Simulation summary

| formula | space group | system | theory | electronic density of states near the Fermi level (within about 0.4 eV) [states/eV per atom] |
|---|---|---|---|---|
| monoclinic Hf2ZrTaS8 | P2/m | neutral S vacancy defect (site 4 of 4), cell size N_atoms = 24 | r2SCAN+D3(BJ) | 0.215 |
| monoclinic TiAl5 | C2/m | Ge-on-Al substitution (site 1 of 3), substituted fraction x = 1/30 | GGA-PBEsol | 0.632 |